First-principles data

Formula & Space group & Case & Theory & Remark & Result & observed \\
\hline
monoclinic Ga2S3 & Cc & Ta substituting for Ga (site 2 of 2), 1 in 12 & GGA-PBEsol & - & computed largest E$_{g}$ near the Fermi energy 1.145 eV; computed energy separation between the highest filled and lowest empty states 0.181 eV & undoped Ga2S3 (Cc): band gap 3.4 eV \\
monoclinic Ta$_{2}$S$_{3}$ & P2$_{1}$/m & (1 1 0) slab, 8.6 Å film & HSE03 & - & computed E$_{g}$ (direct) 0.497 eV & - \\
RbAgO2 & C2/c & (100) surface, 6.5 Å film & r²SCAN & - & E$_{surf}$ 0.29 J/m^2 & - \\
Ta2VC2 & R-3m & (11-20) surface, 7.7 Å film & HSE & - & electronic density of states near the Fermi level (within about 0.2 eV) 0.439 states/eV per atom & - \\
cubic Ba$_{2}$As & Fm$\bar{3}$m & (1 1 0) slab, 16.4 Å film & HSE & doubtful: it includes the strain energy of another functional's geometry & E$_{surf}$ 0.45 J/m^2 & - \\
NiAs-type TiSe & P6$_{3}$/mmc & (11$\bar{2}$0) slab, 8.4 Å film & GGA-PBEsol & - & E$_{surf}$ 1.20 J/m^2 & - \\
monoclinic InCu$_{2}$BaSeS$_{3}$ & Cm & - & N12 & - & electronic density of states near the Fermi level (within about 0.4 eV) 0.342 states/eV per atom; mixing energy relative to BaCu$_{2}$InS$_{4}$ and BaCu$_{2}$InSe$_{4}$ in the I$\bar{4}$2m structure 5.118 meV per atom & - \\
monoclinic ScLiI$_{4}$ & C2/m & - & PET-MAD-S 1.6+D3(BJ) (machine-learned potential) & - & enthalpy of formation -1.67 eV/atom & - \\
monoclinic Y$_{4}$SrSe$_{5}$ & C2/m & - & r²SCAN & - & enthalpy of formation -2.08 eV/atom & - \\
rhombohedral NiB$_{2}$SiO$_{6}$ & R$\bar{3}$ & - & PBEsol+SOC & - & largest local magnetic moment (spin contribution) 1.604 Bohr magnetons; max. abs. orbital moment on a single atom 0.137 Bohr magnetons & - \\
trigonal GaInTe & P3m1 & (11$\bar{2}$0) slab, 4.2 Å film & HSE & - & electron affinity (EA) 3.73 eV & - \\
monoclinic TlGeF$_{2}$Br & P2$_{1}$/m & - & rVV10 & without LO-TO splitting & highest-frequency Γ mode without LO–TO splitting 486 cm⁻¹ & - \\